formula & space group & functional & static permittivity, as AMSET was given it & polar phonon's effective energy [meV] \\
\hline
MgZn3O4 & Cm & phonons at Γ and the response to a field (r²SCAN) & 8.0 & 73 \\